Computed values

HgAg2GeSOTe2 (P1), +0.5% (001) biaxial strain | r²SCAN (remark: doubtful: it relaxed to a cell whose proportions differ from the given one's by over 8%) | calculated electronic band gap: 0.11 eV
In2Au5Co (Pmm2) | PBEsol+DMFT | calculated electronic band gap: 0.00 eV
InCu2Y2 (P4/mbm), +0.8% uniaxial strain parallel to [110] | HSE06 | calculated electronic band gap: 0.00 eV
Ca2BiNbO6 (C2/m), -3% uniaxial strain along [010] | r²SCAN | calculated electronic band gap: 2.23 eV
TiRuRhAl (F-43m), -2.4% biaxial strain in the (110) plane | PBEsol | calculated electronic band gap: 0.00 eV
SnMn3N (Cmcm) | HISS (remark: doubtful: it relaxed to a cell whose proportions differ from the given one's by over 8%) | calculated electronic band gap: 0.00 eV
PtCo5WTi (Pmm2) | HSEsol | calculated electronic band gap: 0.00 eV
TiMoSe4 (C2/m), constrained to the HfTiSe4 lattice | HSE06 | calculated electronic band gap: 0.00 eV
CoPt7 (Fm-3m), -2% biaxial strain in the (001) plane | HSE06 | calculated electronic band gap: 0.00 eV
SiO2 (P6322) | WC | calculated electronic band gap: 6.34 eV [lab value: SiO2 (phase not stated): band gap = 9.0 eV (300 K)]
Al2InP3 (C2/m) | HSE06 | calculated electronic band gap: 1.20 eV
VNbN2 (Pmm2), +0.5% uniaxial strain parallel to [010] | r²SCAN | calculated electronic band gap: 0.00 eV
Co3Mo (Pmmn) | PBEsol | calculated electronic band gap: 0.00 eV
W5TaNi2 (P-4m2) | HSEsol | calculated electronic band gap: 0.00 eV
niobium tetrafluoride (NbF4) (I4/mmm), +1% (001) biaxial strain | HISS | calculated electronic band gap: 0.00 eV
HgAg2GeSe3Te (Cm) | HSEsol | calculated electronic band gap: 0.27 eV